cubic perovskite BaNbO3; DFT-LDA; DOS within ~0.2 eV of EF: 0.232 states/eV per atom; polycrystalline shear modulus in the Voigt-Reuss-Hill approximation: 106.8 GPa; aggregate Young's modulus Y (VRH): 272.5 GPa; stiffness matrix element C11: 389.2 GPa; stiffness matrix element C12: 109.8 GPa; stiffness matrix element C44: 89.07 GPa
CdZnGa4O8 in No. 12, +1% (001) biaxial strain, out-of-plane dimension fixed; GFN1-xTB (tight binding); E(ε) − E(0): 1.551 meV atom⁻¹; average of the two in-plane principal stresses (tension taken as positive): 2.113 GPa
Cd3MgTe2Se2 in Pm; HSE06@PBE; calculated minimum direct band gap: 1.235 eV
gallium antimonide in No. 221; DFT (PBEsol); DOS within ~0.2 eV of EF: 0.528 states/eV per atom